We ran LAK on r2SCAN geometries on an O atom (bonded to 2 Ga and 1 Zn; 3.29 Å from the defect) at an O vacancy holding one H (charge -1; as H on metal; the missing O was bonded to 2 Ga and 1 Zn; nearest metals Ga at 1.9 Å, Zn at 2.5 Å, Ga at 2.9 Å, Ga at 3.1 Å and In at 3.6 Å) in am-InGaZnO4 (remark: such values missed their lab check; a learned potential made the glass; metals trap two of the electrons, and in HSE06 such forms are almost never as stable as charge +1; includes a lasting rearrangement of the glass) and found that its quadrupole coupling C_Q of ¹⁷O is 5.91 MHz.